DFT results

Compound & Case & Functional & Bond length from Au to the ligand's ring N [Å] \\
\hline
[Au(C3H3N2)2]⁻ dissolved in water & linear, singlet, ligand bound by 2 ring N; ligand, in any protonation state: imidazole & B3LYP-D4/C-PCM with no outer waters & 2.026 \\